First-principles data

DFT (PBEsol) gives trigonal CsSiO6I in P312, #149 a formation energy of -1.5 eV per atom.